First-principles data

MACE-MPA-0 (machine-learned potential) run on WIrNi4 [F-43m] finished: lowest optical-branch frequency at the BZ center (negative for an imaginary mode) = 72.03 cm^-1
MACE-MPA-0 (machine-learned potential) run on LaLuAl2O6 [Imm2, No. 44] finished: lowest optical-branch frequency at the BZ center (negative for an imaginary mode) = -53.25 cm^-1
r²SCAN run on TaNb2VN4 [Pmm2], +1% biaxial strain in the (001) plane finished: lowest optical-branch frequency at the BZ center (negative for an imaginary mode) = 176.4 cm^-1
MACE-MPA-0 (machine-learned potential) run on Mg2Cd2ZnTe5 [Cm, No. 8] finished: lowest optical-branch frequency at the BZ center (negative for an imaginary mode) = 32.25 cm^-1
HSE run on Ca3Ag2Sn [P4/mmm, No. 123] finished: lowest optical-branch frequency at the BZ center (negative for an imaginary mode) = 61.15 cm^-1
r2SCAN+D3(BJ) run on C24H22N2O4 [P-1, No. 2] finished: lowest optical-branch frequency at the BZ center (negative for an imaginary mode) = 24.34 cm^-1
GGA-PBEsol run on Li2PbF6 [P321, No. 150] finished: lowest optical-branch frequency at the BZ center (negative for an imaginary mode) = 42.40 cm^-1, average high-frequency dielectric constant = 2.496, n∞ (orientational average) = 1.580, ne − no = -0.045
GGA-PBEsol run on Li6WO6 [R-3, No. 148], lattice fixed to that of Li6UO6 (remark: doubtful) finished: lowest optical-branch frequency at the BZ center (negative for an imaginary mode) = 31.92 cm^-1
GGA-PBEsol run on Hf2MoCd [P4/mmm, No. 123] finished: lowest optical-branch frequency at the BZ center (negative for an imaginary mode) = 85.56 cm^-1
GGA-PBEsol run on B1 KBr, [111] axis strained by +3%, remaining dimensions unchanged finished: lowest optical-branch frequency at the BZ center (negative for an imaginary mode) = 103.2 cm^-1, average high-frequency dielectric constant = 2.579, n∞ (orientational average) = 1.606, ne − no = 0.003; vs experimental value: unstrained KBr (Fm-3m): electronic permittivity = 2.34; unstrained KBr (fcc, Fm-3m): refractive index = 1.5594 (at 589 nm)
PET-OMat-S (machine-learned potential) run on K2CaMn2Te4 [Cm, No. 8] finished: lowest optical-branch frequency at the BZ center (negative for an imaginary mode) = 44.22 cm^-1
GGA-PBEsol run on UCd2O5 [C2/c], +3% biaxial strain in the (001) plane, other dimensions held finished: lowest optical-branch frequency at the BZ center (negative for an imaginary mode) = 43.50 cm^-1, average high-frequency dielectric constant = 5.014, n∞ (orientational average) = 2.239
PET-MAD-S 1.6 (machine-learned potential) run on Hf2Se3 [R-3, No. 148] finished: lowest optical-branch frequency at the BZ center (negative for an imaginary mode) = 70.07 cm^-1
DFT-LDA run on CuPt-ordered GaP0.5As0.5 finished: lowest optical-branch frequency at the BZ center (negative for an imaginary mode) = 69.27 cm^-1
PET-OMat-S (machine-learned potential) run on Al4MnCu [P4/mmm] finished: lowest optical-branch frequency at the BZ center (negative for an imaginary mode) = 151.4 cm^-1
rVV10 run on V2TiReS8 [Pmm2] finished: lowest optical-branch frequency at the BZ center (negative for an imaginary mode) = 27.57 cm^-1
rev-vdW-DF2 run on Ge3Se2S [Amm2] finished: lowest optical-branch frequency at the BZ center (negative for an imaginary mode) = 61.83 cm^-1
SevenNet-l3i5 (machine-learned potential) run on Y3Sc3C2 [C2/m, No. 12], C2/m configuration, 61% heteroatomic pairs finished: lowest optical-branch frequency at the BZ center (negative for an imaginary mode) = 70.29 cm^-1
CHGNet 0.3.0 (machine-learned potential) run on BaHfNb2O8 [P-3m1, No. 164] finished: lowest optical-branch frequency at the BZ center (negative for an imaginary mode) = -45.46 cm^-1
SevenNet-0 (machine-learned potential) run on Ni6Se [R-3m, No. 166] finished: lowest optical-branch frequency at the BZ center (negative for an imaginary mode) = 54.92 cm^-1
MACE-MPA-0 (machine-learned potential) run on HfTiMo2O10 [P-1, No. 2] finished: lowest optical-branch frequency at the BZ center (negative for an imaginary mode) = 50.15 cm^-1
MACE-MPA-0 (machine-learned potential) run on PdRu8 [I4/mmm] finished: lowest optical-branch frequency at the BZ center (negative for an imaginary mode) = 113.4 cm^-1
PET-OMAD-S (machine-learned potential) run on NbV5 [Cmmm] finished: lowest optical-branch frequency at the BZ center (negative for an imaginary mode) = 123.8 cm^-1
GGA-PBEsol run on MgZrCuRh [P-42m, No. 111] finished: lowest optical-branch frequency at the BZ center (negative for an imaginary mode) = 44.29 cm^-1
PET-OMat-S (machine-learned potential) run on Ta3W3Mo2 [Immm, No. 71] finished: lowest optical-branch frequency at the BZ center (negative for an imaginary mode) = 84.37 cm^-1
GGA-PBEsol run on Pb3Sn2HgSe6 [C2/m, No. 12] finished: lowest optical-branch frequency at the BZ center (negative for an imaginary mode) = 25.12 cm^-1
PET-OMAD-S (machine-learned potential) run on Ag5Cu3 [P2/m] finished: lowest optical-branch frequency at the BZ center (negative for an imaginary mode) = 57.17 cm^-1
PET-OMat-S (machine-learned potential) run on Ca2Pd2GaSn3 [Cm, No. 8] finished: lowest optical-branch frequency at the BZ center (negative for an imaginary mode) = 58.24 cm^-1
PET-MAD-S 1.6 (machine-learned potential) run on AuGeSb [P2_13, No. 198] finished: lowest optical-branch frequency at the BZ center (negative for an imaginary mode) = 60.07 cm^-1
r2SCAN+rVV10 run on HfReS2Se2 [P-3m1, No. 164] (remark: doubtful) finished: lowest optical-branch frequency at the BZ center (negative for an imaginary mode) = 25.00 cm^-1
SevenNet-l3i5 (machine-learned potential) run on Mg3LaSc2 [P4/mmm, No. 123] (remark: doubtful: it relaxed to a cell whose proportions differ from the given one's by over 8%) finished: lowest optical-branch frequency at the BZ center (negative for an imaginary mode) = 67.92 cm^-1
GGA-PBEsol run on Lu4FeMg3 [P4/mmm] finished: lowest optical-branch frequency at the BZ center (negative for an imaginary mode) = 42.00 cm^-1